Calculated properties

Task: estimate the r2SCAN result for RuCoSi2 in #4.
Answer: magnetic moment 0.25 Bohr magnetons per atom

Task: estimate the PBEsol result for a (10-10)-oriented slab of MnPdGe (about 10 Å thick, with Pt for the outermost Pd).
Answer: magnetic moment 1.19 Bohr magnetons per atom

Task: estimate the PBEsol result for the FeGa3 (001) surface in #136 (13.0 Å film).
Answer: magnetic moment 0.14 Bohr magnetons per atom

Q: What does r2SCAN give for MnFeNi in #47?
A: The magnetic moment is 2.02 Bohr magnetons per atom.

Task: estimate the PBE result for the L10 NiFe (110) surface (10.5 Å film).
Answer: magnetic moment 1.67 Bohr magnetons per atom

Task: estimate the PBEsol result for the PtNi2 (001) surface in #10 (12.5 Å film).
Answer: magnetic moment 0.55 Bohr magnetons per atom

Task: estimate the PBEsol result for the WFeCo2P2 (100) surface in #31 (7.2 Å film).
Answer: magnetic moment 0.26 Bohr magnetons per atom

Task: estimate the PBEsol result for PdNi2 in #164.
Answer: magnetic moment 0.55 Bohr magnetons per atom